an SnS-type monolayer of SnSe, at -2% strain along the armchair axis with the other axis held, in a form that is relaxed from a start with the two planes slid opposite ways, and the metals close together between the chalcogens, on the polar form's lattice | r²SCAN (remark: not checked against measurements) | E − E<sub>polar</sub> 212.28 meV per 4-atom cell
an SnS-type monolayer of SnS, at +4% strain along the armchair axis with the other axis held, in a form that is relaxed from a start with the two planes slid opposite ways, and the metals close together between the chalcogens, on the polar form's lattice | r²SCAN (remark: not checked against measurements) | E − E<sub>polar</sub> 233.81 meV per 4-atom cell
an SnS-type monolayer of PbSnS2 (Sn and S above, Pb and S below), in a form with the polar displacement along the diagonal, on its own relaxed lattice | r2SCAN+rVV10 (remark: not checked against measurements) | E − E<sub>polar</sub> 7.84 meV per 4-atom cell
an SnS-type monolayer of Si2SSe (Si and S above, Si and Se below), in a form that is relaxed from a start with the two planes slid opposite ways, and the metals close together between the chalcogens, on the polar form's lattice | r2SCAN+rVV10 (remark: not checked against measurements; the gap closes away from the polar form, so it's sensitive to the k-mesh; the gap closes, so it's sensitive to the k-mesh) | E − E<sub>polar</sub> -465.33 meV per 4-atom cell
SnSiSSe monolayer of the SnS structure type whose top side carries Si and S and whose bottom side carries Sn and Se, undistorted form, cell fixed to the polar phase | GGA-PBEsol (remark: not checked against measurements; the gap closes away from the polar form, so it's sensitive to the k-mesh) | E − E<sub>polar</sub> 645.60 meV per 4-atom cell
SnS-type monolayer of SiGeSe<sub>2</sub> (Si and Se above, Ge and Se below), in a form that is relaxed from a start with the two planes slid opposite ways, and the metals close together between the chalcogens, on the polar form's lattice | r²SCAN (remark: not checked against measurements; the gap closes away from the polar form, so it's sensitive to the k-mesh) | E − E<sub>polar</sub> -245.11 meV per 4-atom cell
monolayer SiTe in the SnS structure, with the ferroelectric distortion removed, cell fully relaxed | LDA (remark: not checked against measurements; the gap closes away from the polar form, so it's sensitive to the k-mesh; the gap closes, so it's sensitive to the k-mesh) | E − E<sub>polar</sub> 28.52 meV per 4-atom cell
single layer Si<sub>2</sub>STe of SnS type (upper: Si and S, lower: Si and Te), in a form that is relaxed from a start with the two planes slid opposite ways, and the metals close together between the chalcogens, on the polar form's lattice | r²SCAN (remark: not checked against measurements; the gap closes away from the polar form, so it's sensitive to the k-mesh) | E − E<sub>polar</sub> -539.90 meV per 4-atom cell
SnS-type monolayer of SnSiS<sub>2</sub> (Si and S above, Sn and S below), in a form that is relaxed from a start with the two planes slid opposite ways, and the metals close together between the chalcogens, on the polar form's lattice | r2SCAN+rVV10 (remark: not checked against measurements; the gap closes away from the polar form, so it's sensitive to the k-mesh) | E − E<sub>polar</sub> -221.84 meV per 4-atom cell
SnGeSeTe monolayer of the SnS structure type whose top side carries Ge and Se and whose bottom side carries Sn and Te, with the ferroelectric distortion removed, cell fully relaxed | GGA-PBEsol (remark: not checked against measurements; the gap closes away from the polar form, so it's sensitive to the k-mesh) | E − E<sub>polar</sub> 114.29 meV per 4-atom cell